DFT results

According to ωB97X-D3(BJ), gaseous AlCpCl2⁺ (doublet, cation of: dichloro(cyclopentadienyl)aluminium) has a shortest center-to-ligand Al-C distance of 2.298 angstrom, a max. central atom-ligand distance d(Al-C) of 2.355 angstrom, a central atom–ligand distance d(Al–Cl) of 2.055 angstrom, a Cl-Al-Cl bond angle of 123 °, a lowest value of ∠Cl–Al–Cp of 118 ° and a greatest angle between the Al–Cl and Al–Cp vectors of 119 °. At the PBE0-D3(BJ) level, gaseous Al(MeCp)(CH3)2 shows a minimum centre–ligand Al–C bond length of 1.975 angstrom, a maximum Al-C bond length (center to ligand) of 2.346 angstrom, an IAO charge on the central Al of 1.16 e and a QTAIM charge on the central Al atom of 2.33 e.